DFT results

C14 Be2V (space group P63/mmc) by PBEsol (remark: doubtful) => near-Fermi-level density of states (DOS, window half-width ≈ 0.4 eV) 0.691 states/eV per atom
niobium molybdenum nitride NbMoN2 (space group P-3m1), (0001) plane strained biaxially by +1.5% by PET-MAD-S 1.6 (machine-learned potential) => volume per atom 11 Å3/atom